r²SCAN gives AgAu6La2 (space group P-3m1) a resistivity × MFP, worst axis of 19.9 ×10⁻¹⁶ Ω m².